DFT results

Crystal  Space group  Theory  Volume [Å³/atom]
Cd2SeTe  P3m1  Stillinger-Weber (force field)  30.7